First-principles data

Crystal & Space group & System & Functional & Remark & Result \\
\hline
ordered In$_{0.5}$Al$_{0.5}$N & #33 & - & PET-OMat-S (machine-learned potential) & - & ΔE relative to R3m -110.5 meV per atom \\
Sc2InAl2N5 & R-3m & +1% uniaxial strain along [0001] & MACE-MPA-0 (machine-learned potential) & without LO-TO splitting & highest optical phonon frequency at Γ 655 cm-1 \\